First-principles data

Formula; Symmetry; System; Functional; Result
cubic AuAl2 (gold dialuminide); Fm-3m, #225; fluorite structure, (001)[110] shear, other stress components relaxed; r2SCAN meta-GGA; "strain normal to the plane (at 1.4% shear strain) 0.0 %; strain normal to the plane (at 3.5% shear strain) -0.2 %; strain normal to the plane (at 7% shear strain) -0.6 %; strain normal to the plane (at 10.5% shear strain) -1.0 %"
cubic TiN (titanium(III) nitride); Fm-3m, #225; (111)[1-10] shear loading, all other σij = 0; r2SCAN meta-GGA; "strain normal to the plane (at 1.4% shear strain) 0.0 %; strain normal to the plane (at 3.5% shear strain) 0.1 %; strain normal to the plane (at 7% shear strain) 0.5 %; strain normal to the plane (at 10.5% shear strain) 1.1 %; strain normal to the plane (at 14% shear strain) 1.9 %; strain normal to the plane (at 17.5% shear strain) 2.9 %"
AlN (aluminium nitride); P63mc, #186; ordered alloy with Bi on 1 of 8 N sites, WZ structure, P3m1 Al8N7Bi cell, charge state q = 0, (10-10)[-12-10] shear loading, other σij = 0; r2SCAN meta-GGA; "strain normal to the plane (at 1.4% shear strain) 0.0 %; strain normal to the plane (at 3.5% shear strain) 0.1 %; strain normal to the plane (at 7% shear strain) 0.4 %; strain normal to the plane (at 10.5% shear strain) 1.0 %; strain normal to the plane (at 12.2% shear strain) 1.4 %; strain normal to the plane (at 14% shear strain) 1.8 %"